{"compound": "Ag1 Cu1 Hg1 Se4 Si1", "space_group": "I-4", "method": "HSE06", "hole Fermi surface complexity factor (HSE06)": 0.9, "mh* in the lightest direction (HSE06) [m_e]": 0.84, "largest eigenvalue of the HSE06 hole effective mass tensor [m_e]": 0.89, "min[E_VB1(k) − E_VB2(k)] for the top two valence bands near the VBM (HSE06) [eV]": 0.03, "assured hole complexity factor calculated with the HSE06 hybrid functional": 0.9, "assured hole density-of-states effective mass (HSE06) [m_e]": 0.83}
{"compound": "Ag1 Ga1 Se1 Te1", "space_group": "I2_12_12_1", "method": "HSE06", "hole Fermi surface complexity factor (HSE06)": 0.8, "mh* in the lightest direction (HSE06) [m_e]": 0.39, "largest eigenvalue of the HSE06 hole effective mass tensor [m_e]": 0.66, "min[E_VB1(k) − E_VB2(k)] for the top two valence bands near the VBM (HSE06) [eV]": 0.09, "assured hole complexity factor calculated with the HSE06 hybrid functional": 0.8, "assured hole density-of-states effective mass (HSE06) [m_e]": 0.41}